Simulation summary

Compound; Symmetry; System; measured; Functional; Remark; Result
AuSnBi; F-43m; -; -; PBEsol+SOC; -; computed band gap 0.00 eV
Al5P2AsN2; I-4m2; at 1.5 GPa; -; PBEsol; -; "lowest optical phonon at the zone centre (negative if imaginary) 71.42 cm⁻¹; mean electronic relative permittivity 8.303; long-wavelength refractive index (mean over directions) 2.882"
Mg5HgO6; P4/mmm; -; -; PBEsol; -; "density of states within about 0.4 eV of the Fermi level 0.033 states/eV per atom; shear modulus (Hill average) 70.92 GPa; Young's modulus (Hill average) 182.5 GPa; elastic constant C11 290.0 GPa; elastic constant C12 86.63 GPa; elastic constant C13 93.95 GPa"
tetragonal Ni₄Ir; I4/m, tetragonal; -; -; PBEsol; -; bulk modulus 252 GPa
monoclinic Ga₃B₂As₄Sb; Cm, monoclinic; -; -; PET-MAD-S 1.6 (machine-learned potential); -; lowest optical phonon at the zone centre (negative if imaginary) 70.13 cm⁻¹
tetragonal Al₂AgNaS₄; I4̄, tetragonal; under biaxial strain of +2% in the (001) plane; -; HSE06; without LO-TO splitting; highest zone-center phonon 445 cm-1
tetragonal W₃NbPt₄; I4/mmm, tetragonal; -; -; PBEsol; -; volume 15.3 Å³/atom
monoclinic bismuth(III) telluride; P2₁/m, monoclinic; -; Bi2Te3 (R-3m): smallest direct gap 0.18 eV; CAM-B3LYP; -; computed smallest direct gap 3.499 eV
Fr2BaSrF6; Fm-3m; +1% biaxial strain in the (111) plane; -; HISS; -; lowest optical phonon at the zone centre (negative if imaginary) -67.24 cm⁻¹
orthorhombic Cr₃MnW₂; Amm2, orthorhombic; -; -; PBEsol; -; bulk modulus 292 GPa
niobium gallium carbide MAX phase; P6₃/mmc, hexagonal; under biaxial strain of +1.6% in the (101̄0) plane; -; PBEsol; -; lowest optical phonon at the zone centre (negative if imaginary) 78.32 cm⁻¹
WNi3Cu2; P4/mmm; on the lattice of WNi3Zn2; -; PBEsol; -; resistivity times mean free path, ρλ (along c) 9.852 10⁻¹⁶ Ω m²
rhombohedral RhLiNa₂Cl₆; R3, rhombohedral; -; -; HSE06; -; computed band gap 3.76 eV
orthorhombic GaAuV₄; Cmmm, orthorhombic; -; -; MACE-MPA-0 (machine-learned potential); -; formation energy -0.07 eV/atom
tetragonal GaB₄P₄Sb; I4̄, tetragonal; -; -; LDA; -; formation energy -0.20 eV/atom
ZnSnCl6; R-3; -; -; HSE06; without LO-TO splitting; highest zone-center phonon 318 cm-1